compound, space group, system, functional, remark, result
Co(0001) (clean surface), -, "surface Co atom (bonded to 9 Co, and to C and Al of the adsorbate; 0.1 Å above the adsorbate-free surface's top heavy atom) beside the adsorbed product of the step AlMe* → Al* + Me* (earlier: AlMe3 monomer dissociates at its bond to Me, then the fragment gives Me to the face), coverage 1.19 per nm²", r²SCAN ΔSCF on r²SCAN+rVV10 geometries, "its lab check passed, but had no case like this; the product may have lower forms; about the mean of a spin-split line", core-level Co 2p3/2 binding-energy shift (relative to the substrate's own line) -0.11 eV; initial-state part of the Co 2p3/2 shift (relative to the substrate's own line) -0.06 eV; final-state (screening) part of the Co 2p3/2 shift (relative to the substrate's own line) -0.05 eV
Ge, -, "Au at a substitutional site, at the measured lattice, charge -2, spin 1/2, about Cs symmetry, nucleus: Au with 4 Ge at 2.42 to 2.45 Å, part of the defect, 2.45 Å from the atom with the most spin", DD-PBE0 on HSE06 geometries, sensitive to the k-mesh, net spin on the atom (in its Voronoi cell) 0.152 electrons
monoclinic HfO2, P21/c, "S on O's site next to a vacancy of O, charge -2, on the O site with 3 Hf at 2.04 to 2.14 Å", r2SCAN, -, Bader charge of O (one atom 2.8 Å from the defect's centre) -1.39 e; Bader charge of O (one atom 3.1 Å from the defect's centre) -1.30 e; Bader charge of O (one atom 3.2 Å from the defect's centre) -1.29 e; Bader charge of O (one atom 3.3 Å from the defect's centre) -1.38 e; Bader charge of Hf (one atom 3.6 Å from the defect's centre) 2.14 e; Bader charge of O (mean over 2 atoms 3.8 Å from the defect's centre) -1.31 e
Ti substituting for Hf at the 180° domain wall on (010) in ferroelectric orthorhombic (Pca2_1) Hf0.5Zr0.5O2, -, "with the tetragonal pattern kept and the polar layers in register, cations ordered in planes that alternate along c, charge 0, defect at (0, 0, 0) of the non-polar parent's cell, one defect per 53 Å² of wall, wall moving with oxygen staying in its cation tetrahedron", HSE06 on r²SCAN+rVV10 geometries, not checked against measurements, barrier for the wall to step through the defect (easier direction) 0.065 eV; barrier for the wall to step through the defect (harder direction) 0.223 eV; highest overall climb for the wall to pass the defect (easier direction) 0.436 eV; highest overall climb for the wall to pass the defect (harder direction) 0.438 eV; barrier for the same area of wall without the defect 0.145 eV
"In-Ga-Zn oxide (amorphous, 1:2:1 metal atomic ratio)", -, "O atom (bonded to 2 In and 1 Ga; 3.60 Å from the defect) at an O vacancy holding one H (charge -1; as H on metal; the missing O was bonded to 2 In and 1 Ga; nearest metals Zn at 1.6 Å, Ga at 1.7 Å, In at 2.3 Å, In at 2.5 Å and In at 3.7 Å)", r2SCAN, "not checked against measurements; a learned potential made the glass; metals trap two of the electrons, and in HSE06 such forms are almost never as stable as charge +1; without the cell's charged background, about 0.2 eV higher per unit of positive charge; with the core hole its sign may differ", initial-state O 1s binding-energy shift (relative to its element's mean in the defect-free film) -0.24 eV; initial-state O 1s binding-energy shift (relative to the same atom without the defect) -0.01 eV
CH3 on Si-terminated tetragonal MoSi2(112) with 4.0 N(CH3)2 nm⁻² preadsorbed, -, 1.24 nm² cell, r²SCAN+rVV10//rev-vdW-DF2, the same calculation in rev-vdW-DF2 missed its lab check on clean surfaces, adsorption energy (negative if bound) -2.34 eV; change in adsorption energy from the clean surface (positive if weaker) 0.46 eV
"MeOH adsorbed on hydroxylated tetragonal SrTiO3(001), SrO-ended, with 3.3 OH that bridge two Sr and 3.3 lattice OH per nm²", -, "coverage 0.83 per nm², intact", ωB97M-V//r²SCAN+rVV10, "not checked against measurements; the real surface's reconstruction is left out; the surface is metastable, as it has a lower form", adsorption energy (negative if bound) -1.07 eV
elementary step CH3OH* → CH3O* + H* on CO-covered Mo(110) with 12.5 preadsorbed CO per nm², -, 1.12 nm² cell, RPBE//rev-vdW-DF2, "the reactant is unbound in this method, so this means little", activation barrier from the adsorbed reactant 0.75 eV